Pb4FeRuTa2O12 (I4/mmm) / DFT-PBEsol (remark: doubtful: the cell and its end members may not have kept one structure) / ΔH_mix relative to Pb₂FeTaO₆ (P4/mmm) and Pb₂RuTaO₆ (P4/mmm) -18.43 meV per atom